Crystal  Space group  Method  net magnetic moment μ [μB per atom]
NaLiS  P4/nmm  DFT-HSE06  0.00
Ca₃Co₄Ge₄  I-43m  DFT-r2SCAN  0.00
LuPaO₄  P4/mmm  DFT-r2SCAN  0.00
LiNbO3-type zinc metatitanate  R3c  r²SCAN+rVV10  0.00
LiSc(CN₂)₂  P2/m  DFT-PBEsol  0.00
ordered TeBr₀.₅Cl₀.₅  C2/m  HSE06+D3  0.00
vacancy-ordered double perovskite dipotassium hexachloropalladate  Fm-3m  DFT-r2SCAN  0.00
ordered Na₀.₅Li₀.₅GaTe₂  C2  r²SCAN+rVV10  0.00